Sn₃Li₂O₇ (P1̄) | DFT-HSE06 | calculated band-gap energy 4.0 eV
Sc4As2S3 (P-3m1) | DFT-HSE06 | calculated band-gap energy 0.7 eV
Zn₄Sb₂O₉ (P3̄c1) | DFT-HSE06 | calculated band-gap energy 3.1 eV
Zr₃Mg₂N₅ (I4/mmm) | DFT-r2SCAN | calculated band-gap energy 0.0 eV
TaVAl2B8 (Pmma) | DFT-r2SCAN | calculated band-gap energy 0.0 eV
Mg5SeS4 (R3m) | an optimally tuned hybrid with spin-orbit coupling | calculated band-gap energy 4.2 eV
Ni₄NdLa₃ (P3m1) | DFT-r2SCAN (remark: 4f levels left out) | calculated band-gap energy 0.0 eV
MoCr₅Sc₄O₂₄ (P2₁2₁2) | DFT-HSE06 | calculated band-gap energy 3.8 eV